DFT results

Sc5SiS4 (I4/m), (110) surface, 11.6 Å film by LDA -> average DOS within approximately ±0.2 eV of the Fermi level 0.517 states/eV per atom
TaV2Fe3 (P4/mmm), (101) surface, 10.7 Å film by r²SCAN -> average DOS within approximately ±0.2 eV of the Fermi level 0.576 states/eV per atom
rhombohedral TiMoC2(10-10) slab (R-3m), 5.3 Å film by r2SCAN+rVV10 -> average DOS within approximately ±0.2 eV of the Fermi level 0.493 states/eV per atom
hexagonal CaPtP(11-20) slab (P6_3/mmc), 8.0 Å film by r2SCAN+SOC -> average DOS within approximately ±0.2 eV of the Fermi level 0.647 states/eV per atom
rhombohedral Ga4AlN2P3 (R3m) by SCAN+rVV10 -> average DOS within approximately ±0.2 eV of the Fermi level 0.044 states/eV per atom
tetragonal Ti3NbFe2 (P4/mmm) by LDA -> average DOS within approximately ±0.2 eV of the Fermi level 0.704 states/eV per atom
tetragonal TiFe2Al5(100) slab (I4/mmm), 3.9 Å film by PBEsol (remark: doubtful) -> average DOS within approximately ±0.2 eV of the Fermi level 0.905 states/eV per atom
tetragonal Ti5Co4Al(101) slab (P4/mmm), 11.3 Å film by PBEsol -> average DOS within approximately ±0.2 eV of the Fermi level 1.054 states/eV per atom, spin polarization ratio near the Fermi energy 10.19 %, maximum local spin moment 0.748 Bohr magnetons
NbPd2 (I4/mmm), (110) surface, 7.1 Å film by r2SCAN+rVV10 -> average DOS within approximately ±0.2 eV of the Fermi level 0.740 states/eV per atom
tetragonal Hf4TiN5(100) slab (I4/m), 14.1 Å film by MS1 -> average DOS within approximately ±0.2 eV of the Fermi level 0.376 states/eV per atom
TiVO3 (P21/m), (110) surface, 9.8 Å film by r²SCAN (remark: doubtful) -> average DOS within approximately ±0.2 eV of the Fermi level 0.240 states/eV per atom, spin polarization ratio near the Fermi energy 80.33 %, maximum local spin moment 1.879 Bohr magnetons
orthorhombic La2AlSi(010) slab (Pmc2_1), 6.1 Å film by rev-vdW-DF2 -> average DOS within approximately ±0.2 eV of the Fermi level 1.216 states/eV per atom
tetragonal V5Cr3(110) slab (P4/mmm), 6.1 Å film by r²SCAN -> average DOS within approximately ±0.2 eV of the Fermi level 1.181 states/eV per atom
rhombohedral Pt3AuSb8(0001) slab (R-3), 11.3 Å film by r²SCAN -> average DOS within approximately ±0.2 eV of the Fermi level 0.432 states/eV per atom
hexagonal SrPtIn (P-62m) by HSE06 -> average DOS within approximately ±0.2 eV of the Fermi level 0.448 states/eV per atom
Hf2NiSi2 (P4/mbm), (100) surface, 12.3 Å film by r²SCAN -> average DOS within approximately ±0.2 eV of the Fermi level 0.384 states/eV per atom
monoclinic AgSeO3 (P2_1/m), atomically thin sheet, 2 layers by HSE03 -> average DOS within approximately ±0.2 eV of the Fermi level 0.400 states/eV per atom
rhombohedral Nb3WC4 (R-3m) by r2SCAN+SOC -> average DOS within approximately ±0.2 eV of the Fermi level 0.357 states/eV per atom
cubic PtPdCu2(110) slab (Fm-3m), 8.4 Å film by LDA (remark: doubtful) -> average DOS within approximately ±0.2 eV of the Fermi level 1.450 states/eV per atom
monoclinic La3Pd2Sn4(010) slab (C2/m), 7.0 Å film by HSE06 -> average DOS within approximately ±0.2 eV of the Fermi level 0.717 states/eV per atom
cubic MgPt3(311) slab (Pm-3m), 10.6 Å film by PBEsol -> average DOS within approximately ±0.2 eV of the Fermi level 0.804 states/eV per atom
tetragonal CaNbRh2(110) slab (P4/mmm), 6.7 Å film by HSE06 -> average DOS within approximately ±0.2 eV of the Fermi level 0.572 states/eV per atom
orthorhombic TaIr5 (Cmmm) by HSE06 -> average DOS within approximately ±0.2 eV of the Fermi level 0.401 states/eV per atom
orthorhombic Pt2Cu(100) slab (Cmcm), 5.6 Å film by HSE06 -> average DOS within approximately ±0.2 eV of the Fermi level 0.651 states/eV per atom
MgSc3In2, thin (10-10)-oriented layer, about 9 Å thick ({211} on the underlying cubic axes), with Al for the outermost In by HSEsol -> average DOS within approximately ±0.2 eV of the Fermi level 0.735 states/eV per atom
tetragonal CaMgAu2(110) slab (P4/mmm), 9.7 Å film by r²SCAN (remark: doubtful) -> average DOS within approximately ±0.2 eV of the Fermi level 0.338 states/eV per atom
tetragonal YMnGe(100) slab (P4/nmm), 11.8 Å film by PBEsol -> average DOS within approximately ±0.2 eV of the Fermi level 0.850 states/eV per atom, spin polarization ratio near the Fermi energy -17.92 %, maximum local spin moment 2.487 Bohr magnetons
MgLa2Co2 (Immm) by LDA -> average DOS within approximately ±0.2 eV of the Fermi level 0.804 states/eV per atom
tetragonal Fe4Ni5(100) slab (I4/mmm), 7.5 Å film by r²SCAN -> average DOS within approximately ±0.2 eV of the Fermi level 0.884 states/eV per atom, spin polarization ratio near the Fermi energy -66.96 %, maximum local spin moment 3.236 Bohr magnetons
tetragonal Co4AgAl5(110) slab (P4/mmm), 8.0 Å film by r2SCAN+rVV10 -> average DOS within approximately ±0.2 eV of the Fermi level 0.552 states/eV per atom
tetragonal CoNi3 (P4/mmm) by PBEsol -> average DOS within approximately ±0.2 eV of the Fermi level 1.183 states/eV per atom, average electron speed at the Fermi level 2.873 10⁵ m/s, spin polarization ratio near the Fermi energy -72.12 %, G_VRH 117.1 GPa, E_VRH 300.7 GPa, elastic stiffness coefficient c11 432.2 GPa
cubic TaVRuAl(110) slab (F-43m), 6.6 Å film by r²SCAN -> average DOS within approximately ±0.2 eV of the Fermi level 0.767 states/eV per atom, spin polarization ratio near the Fermi energy 10.44 %, maximum local spin moment 2.305 Bohr magnetons